Ba₂InPuO₆ (I4/m) by r²SCAN+U => number of 6d electrons per plutonium atom in filled states 1.7, normalized first moment of the occupied Pu 6d projected density of states about the VBM -2.94 eV, number of 5f electrons per plutonium atom in filled states 4.6, normalized first moment of the occupied Pu 5f projected density of states about the VBM -1.55 eV, number of 2p electrons per oxygen atom in filled states 4.9, normalized first moment of the occupied O 2p projected density of states about the VBM -1.96 eV
barium iron molybdate (Ba₂FeMoO₆) (Immm) by r²SCAN+U => number of 2p electrons per oxygen atom in filled states 5.0, normalized first moment of the occupied O 2p projected density of states about the VBM -3.71 eV